InGaAs2, recoiling Ga atom, CuAu-ordered zinc blende structure, bonded to 4 As, 144-atom cell at 0 K, kicked about 3° off [111], 5° from pointing at a bonded neighbour, on a line that passes 0.2 Å from the As atom 2.5 Å ahead, one trajectory after a recoil of 13.1 eV by r2SCAN molecular dynamics → time of maximum potential energy 189.4 fs, displacement of the primary knock-on atom from its lattice site at maximum potential energy 0.54 angstrom, d_min(As–As) reached in the cell 2.13 angstrom, d_min(As–Ga) reached in the cell 1.69 angstrom, d_min(As–In) reached in the cell 2.43 angstrom, d_min(Ga–Ga) reached in the cell 2.18 angstrom